First-principles data

Compound; System; Functional; Remark; Result
amorphous HfO2 with 6.7 F per nm²; "surface O atom (bonded to 3 Hf, and to C of the adsorbate; 3.0 Å below the adsorbate-free surface's top heavy atom) beside intact adsorbed hexafluoroacetylacetone (enol), coverage 0.84 per nm²"; r2SCAN on r2SCAN+rVV10 geometries; "one small patch, and a learned potential made the glass; the surface is metastable, as it has a lower form; a bond of the surface opens"; "Bader charge of O (ground state) -1.25 e; Bader charge of O (with the core hole, counting its charge) -0.75 e"
hydroxylated α-Al₂O₃(0001) termination with 15.3 μ-OH/nm²; "surface O atom (bonded to 2 Al, and to Al of the adsorbate; level with the adsorbate-free surface's top heavy atom; one of 3 alike) beside the adsorbed product of the step O-H* + (O)2AlEt* → (O)3Al* + C2H6 (earlier: AlEt3 monomer binds at O-H and loses Et as C2H6, then the grafted group loses Et as C2H6 to another O-H), coverage 0.73 per nm²"; r2SCAN on r2SCAN+rVV10 geometries; the product may have lower forms; "Bader charge of O (ground state) -1.65 e; Bader charge of O (with the core hole, counting its charge) -0.92 e; range of the initial-state O 1s shifts over the like atoms (highest less lowest) 0.22 eV"